Computed values

| compound | system | functional | remark | result |
|---|---|---|---|---|
| a 4-layer stack of WS2 in AbA BaB AcA CaC stacking | sites lettered from the bottom, anions in capitals | optB86b-vdW | not checked against measurements | interplanar spacing across the van der Waals gap between layers 1 and 2 from the bottom 3.073 Å; interplanar spacing across the van der Waals gap between layers 2 and 3 from the bottom 3.063 Å; interplanar spacing across the van der Waals gap between layers 3 and 4 from the bottom 3.073 Å |
| MoSe₂-MoSe₂-WSe₂ van der Waals stack with stacking sequence AbA-BaB-AbA from the bottom up | site order bottom to top, uppercase = anion, coherently strained layers | optB86b-vdW | not checked against measurements | interplanar spacing across the van der Waals gap between layers 1 and 2 from the bottom 3.173 Å; interplanar spacing across the van der Waals gap between layers 2 and 3 from the bottom 3.180 Å |
| 5-layer stack of WSe2 in AbA BcB CbC AcA CbC stacking | bottom-up stacking notation, uppercase anions | DFT-LDA | not checked against measurements | interplanar spacing across the van der Waals gap between layers 1 and 2 from the bottom 3.080 Å; interplanar spacing across the van der Waals gap between layers 2 and 3 from the bottom 3.070 Å; interplanar spacing across the van der Waals gap between layers 3 and 4 from the bottom 3.090 Å; interplanar spacing across the van der Waals gap between layers 4 and 5 from the bottom 3.083 Å |
| 4-layer MoS₂ slab with an AbA-CaC-AcA-CbC stacking sequence | bottom-up stacking notation, uppercase anions | rev-vdW-DF2 | not checked against measurements | interplanar spacing across the van der Waals gap between layers 1 and 2 from the bottom 3.019 Å; interplanar spacing across the van der Waals gap between layers 2 and 3 from the bottom 3.041 Å; interplanar spacing across the van der Waals gap between layers 3 and 4 from the bottom 3.019 Å |
| 4-layer stack of BN in Ab Ca Ab Ba stacking | bottom-up stacking notation, uppercase anions | r2SCAN+rVV10 | - | interplanar spacing across the van der Waals gap between layers 1 and 2 from the bottom 3.275 Å; interplanar spacing across the van der Waals gap between layers 2 and 3 from the bottom 3.265 Å; interplanar spacing across the van der Waals gap between layers 3 and 4 from the bottom 3.289 Å |
| a 4-layer stack of MoSe2 in AbA CaC AcA CbC stacking | sites lettered from the bottom, anions in capitals | rev-vdW-DF2 | not checked against measurements | interplanar spacing across the van der Waals gap between layers 1 and 2 from the bottom 3.156 Å; interplanar spacing across the van der Waals gap between layers 2 and 3 from the bottom 3.166 Å; interplanar spacing across the van der Waals gap between layers 3 and 4 from the bottom 3.156 Å |
| 3-layer stack of H-MoTe2 in AbA BcB CaC stacking | bottom-up stacking notation, uppercase anions | optB86b-vdW | not checked against measurements | interplanar spacing across the van der Waals gap between layers 1 and 2 from the bottom 3.447 Å; interplanar spacing across the van der Waals gap between layers 2 and 3 from the bottom 3.447 Å |